With r²SCAN+U, we obtain for Li2Cr3WO8 [Cc] a Nv at 300 K of 4.4e+19 cm^-3, an E(VB) − E(VB−1) in the spin channel of the valence-band maximum of 0.19 eV and an absolute energy difference between the majority- and minority-spin VBMs of 0.88 eV. Calculations on Ba3UZrS6 (barium uranium zirconium sulfide) [R-3c] with r²SCAN+rVV10 yield a Nv at 300 K of 1.9e+20 cm^-3, an E(VB) − E(VB−1) in the spin channel of the valence-band maximum of 0.00 eV and an absolute energy difference between the majority- and minority-spin VBMs of 0.00 eV. Calculations on CuAu2F12 (copper gold fluoride) [C2/c] with r²SCAN yield a Nv at 300 K of 1.6e+21 cm^-3, an E(VB) − E(VB−1) in the spin channel of the valence-band maximum of 0.00 eV and an absolute energy difference between the majority- and minority-spin VBMs of 0.65 eV. Calculations on SrMo(BO3)2 [R-3] with r²SCAN+U yield a Nv at 300 K of 9.4e+20 cm^-3, an E(VB) − E(VB−1) in the spin channel of the valence-band maximum of 0.00 eV and an absolute energy difference between the majority- and minority-spin VBMs of 1.36 eV. With r²SCAN, we obtain for KReF6 [R-3m] a Nv at 300 K of 6.3e+20 cm^-3 and an E(VB) − E(VB−1) in the spin channel of the valence-band maximum of 0.02 eV. With r²SCAN+U, we obtain for AgNiRuF6 [P-31c] a Nv at 300 K of 9e+20 cm^-3, an E(VB) − E(VB−1) in the spin channel of the valence-band maximum of 0.00 eV and an absolute energy difference between the majority- and minority-spin VBMs of 0.30 eV. Calculations on Cs2NiCrS4 [Fddd] with r²SCAN+rVV10 yield a Nv at 300 K of 2.4e+20 cm^-3, an E(VB) − E(VB−1) in the spin channel of the valence-band maximum of 0.00 eV and an absolute energy difference between the majority- and minority-spin VBMs of 0.14 eV. With r²SCAN+U, we obtain for K4Na2Fe(HF2)3F6 [P2] a Nv at 300 K of 4.2e+20 cm^-3, an E(VB) − E(VB−1) in the spin channel of the valence-band maximum of 0.00 eV and an absolute energy difference between the majority- and minority-spin VBMs of 0.90 eV. Calculations on AgFe2Cl6 [C2] with r²SCAN+U+rVV10 yield a Nv at 300 K of 2e+20 cm^-3, an E(VB) − E(VB−1) in the spin channel of the valence-band maximum of 0.20 eV and an absolute energy difference between the majority- and minority-spin VBMs of 0.02 eV. With r²SCAN+U, we obtain for Rb2Ni(H2P2O7)2·2H2O [P-1] a Nv at 300 K of 9e+20 cm^-3, an E(VB) − E(VB−1) in the spin channel of the valence-band maximum of 0.01 eV and an absolute energy difference between the majority- and minority-spin VBMs of 0.00 eV. Calculations on K4NaPu3O12 (potassium sodium plutonium oxide) [Im-3m] with r²SCAN yield a Nv at 300 K of 1.8e+20 cm^-3, an E(VB) − E(VB−1) in the spin channel of the valence-band maximum of 0.07 eV and an absolute energy difference between the majority- and minority-spin VBMs of 1.01 eV. Calculations on Prussian blue analogue CsMnCr(CN)6 with r²SCAN yield a Nv at 300 K of 1.7e+21 cm^-3, an E(VB) − E(VB−1) in the spin channel of the valence-band maximum of 0.00 eV and an absolute energy difference between the majority- and minority-spin VBMs of 1.72 eV. Calculations on ErVF6 (erbium vanadium fluoride) [Fm-3m] with r²SCAN+U yield a Nv at 300 K of 1.5e+21 cm^-3 and an E(VB) − E(VB−1) in the spin channel of the valence-band maximum of 0.00 eV. Calculations on Na6Mn3Br14 (sodium manganese bromide) [P3] with r²SCAN+U+rVV10 yield a Nv at 300 K of 3.5e+20 cm^-3, an E(VB) − E(VB−1) in the spin channel of the valence-band maximum of 0.00 eV and an absolute energy difference between the majority- and minority-spin VBMs of 0.18 eV. Calculations on RbNpSe2 (rubidium neptunium selenide) [R-3m] with r²SCAN+rVV10 yield a Nv at 300 K of 1.5e+19 cm^-3, an E(VB) − E(VB−1) in the spin channel of the valence-band maximum of 0.24 eV and an absolute energy difference between the majority- and minority-spin VBMs of 1.83 eV. Calculations on C11H10ClCuN3O2 [P-1] with r²SCAN+rVV10 yield a Nv at 300 K of 2.7e+20 cm^-3, an E(VB) − E(VB−1) in the spin channel of the valence-band maximum of 0.01 eV and an absolute energy difference between the majority- and minority-spin VBMs of 0.17 eV. Calculations on K2CrPu3O12 [C2/m] with r²SCAN yield a Nv at 300 K of 1.4e+20 cm^-3, an E(VB) − E(VB−1) in the spin channel of the valence-band maximum of 0.03 eV and an absolute energy difference between the majority- and minority-spin VBMs of 0.87 eV. Calculations on AgSeO4 [C2/c] with r²SCAN yield a Nv at 300 K of 4.8e+19 cm^-3, an E(VB) − E(VB−1) in the spin channel of the valence-band maximum of 0.35 eV and an absolute energy difference between the majority- and minority-spin VBMs of 0.93 eV. With r²SCAN, we obtain for CsGd(SeO4)2 [P-3] a Nv at 300 K of 1.5e+21 cm^-3, an E(VB) − E(VB−1) in the spin channel of the valence-band maximum of 0.00 eV and an absolute energy difference between the majority- and minority-spin VBMs of 0.00 eV. With r²SCAN+U, we obtain for Ca2FeNpO6 (calcium iron neptunium oxide) [P-1] a Nv at 300 K of 3.6e+20 cm^-3, an E(VB) − E(VB−1) in the spin channel of the valence-band maximum of 1.85 eV and an absolute energy difference between the majority- and minority-spin VBMs of 0.66 eV. Calculations on RbNpSeS [R3m] with r²SCAN+rVV10 yield a Nv at 300 K of 7.1e+19 cm^-3, an E(VB) − E(VB−1) in the spin channel of the valence-band maximum of 0.04 eV and an absolute energy difference between the majority- and minority-spin VBMs of 1.93 eV. With r²SCAN+U, we obtain for Li3MnFeO6 (lithium manganese iron oxide) [C2] a Nv at 300 K of 1.7e+20 cm^-3, an E(VB) − E(VB−1) in the spin channel of the valence-band maximum of 0.06 eV and an absolute energy difference between the majority- and minority-spin VBMs of 0.25 eV. With r²SCAN+rVV10, we obtain for C6H4CuN2O10 [C2/c] a Nv at 300 K of 5.1e+20 cm^-3, an E(VB) − E(VB−1) in the spin channel of the valence-band maximum of 0.02 eV and an absolute energy difference between the majority- and minority-spin VBMs of 0.57 eV. Calculations on LiBaNpSe3 [Cmcm] with r²SCAN+rVV10 yield a Nv at 300 K of 5e+19 cm^-3, an E(VB) − E(VB−1) in the spin channel of the valence-band maximum of 0.00 eV and an absolute energy difference between the majority- and minority-spin VBMs of 1.54 eV. Calculations on Rb2Ce2VSe6 (rubidium cerium vanadium selenide) [C2/m] with r²SCAN+rVV10 yield a Nv at 300 K of 1.4e+21 cm^-3, an E(VB) − E(VB−1) in the spin channel of the valence-band maximum of 0.00 eV and an absolute energy difference between the majority- and minority-spin VBMs of 0.81 eV. With r²SCAN+U, we obtain for rhombohedral CeOF a Nv at 300 K of 7.6e+20 cm^-3, an E(VB) − E(VB−1) in the spin channel of the valence-band maximum of 0.11 eV and an absolute energy difference between the majority- and minority-spin VBMs of 2.99 eV. Calculations on Fr2IrF6 (francium iridium fluoride) [I4/mmm] with r²SCAN yield a Nv at 300 K of 3e+21 cm^-3, an E(VB) − E(VB−1) in the spin channel of the valence-band maximum of 0.00 eV and an absolute energy difference between the majority- and minority-spin VBMs of 0.25 eV. With r²SCAN+U, we obtain for CoRh2TiO6 (cobalt rhodium titanium oxide) [R3] a Nv at 300 K of 1.5e+20 cm^-3, an E(VB) − E(VB−1) in the spin channel of the valence-band maximum of 0.00 eV and an absolute energy difference between the majority- and minority-spin VBMs of 0.07 eV. With r²SCAN, we obtain for GdSc3(BO3)4 [R32] a Nv at 300 K of 8.8e+19 cm^-3, an E(VB) − E(VB−1) in the spin channel of the valence-band maximum of 0.18 eV and an absolute energy difference between the majority- and minority-spin VBMs of 0.01 eV. Calculations on PbUNbO6 (lead uranium niobium oxide) [P-31c] with r²SCAN+U yield a Nv at 300 K of 1.8e+20 cm^-3, an E(VB) − E(VB−1) in the spin channel of the valence-band maximum of 0.00 eV and an absolute energy difference between the majority- and minority-spin VBMs of 0.48 eV. With r²SCAN, we obtain for Na2CuZnF6 (sodium copper zinc fluoride) [P2_1/c] a Nv at 300 K of 1.1e+20 cm^-3, an E(VB) − E(VB−1) in the spin channel of the valence-band maximum of 0.00 eV and an absolute energy difference between the majority- and minority-spin VBMs of 0.67 eV. Calculations on NaTi2Cl6 (sodium titanium chloride) [C2/m] with r²SCAN+U yield a Nv at 300 K of 8.3e+20 cm^-3, an E(VB) − E(VB−1) in the spin channel of the valence-band maximum of 0.39 eV and an absolute energy difference between the majority- and minority-spin VBMs of 2.71 eV.